Simulation summary

HISS gives vacant O site in amorphous Sn–Zn oxide (Sn:Zn = 1:2) (averaged over sites, Fermi level at E_C, chemical potential from ½O2) (remark: a learned potential made the glass; not checked against measurements) a formation energy at charge +2 of 4.24 eV.
r2SCAN+rVV10//rev-vdW-DF2 gives adsorbed CH3N on the Al-terminated ZrAl3(110) slab in the D0₂₃ structure (remark: the same calculation in rev-vdW-DF2 missed its lab check) a ΔE_f (vs. CH4(g), NH3(g), H2(g)) of 0.03 eV.
HISS gives interstitial H near the GeO2/Ge(001) interface (d = 0.3 Å from interface 1 into the a-GeO2, q = +1: bonded to 1 O, q = -1: bonded to 1 Ge, Fermi level at the valence-band maximum of Ge, relative to H2 molecules) (remark: one site in one model; includes a wider rearrangement of the stack; the H stays a proton, with its electrons on the stack's own atoms; not converged with the cell's size; not checked against measurements) a formation energy of the defect with charge q = 0 of 1.88 eV.
rev-vdW-DF2 gives O adatom on Al/Co-terminated CoAl(110) with 6.6 CO per nm² preadsorbed (lateral cell area: 0.91 nm²) (remark: this method missed its lab check on clean surfaces) a formation energy relative to H2O(g) and H2(g) of -1.05 eV and a change in adsorbate binding energy from the clean surface (positive = weakened, negative = strengthened) of -0.28 eV.